With DFT-r2SCAN, we obtain for an O atom (bonded to 1 In and 2 Ga; 2.96 Å from the defect) at an O vacancy holding one H (charge -1; as H on metal; the missing O was bonded to 1 In, 2 Ga and 1 Zn; nearest metals Ga at 1.9 Å, Ga at 2.2 Å, In at 2.3 Å, Ga at 2.9 Å and Zn at 3.0 Å) in reduced-density amorphous InGaZnO4 (ρ = 4.75 g cm⁻³) (remark: such values missed their lab check; a learned potential made the glass; metals trap two of the electrons, and in HSE06 such forms are almost never as stable as charge +1) a ¹⁷O quadrupole coupling C_Q (eQV_zz/h) of 5.77 MHz and a η (EFG) of 0.27.